| crystal | symmetry | theory | ρλ along the worst axis [×10⁻¹⁶ Ω m²] | charge-current spin polarization P_j [%] |
|---|---|---|---|---|
| CaBePu2N4 | Cmcm | r2SCAN | 187 | 100 |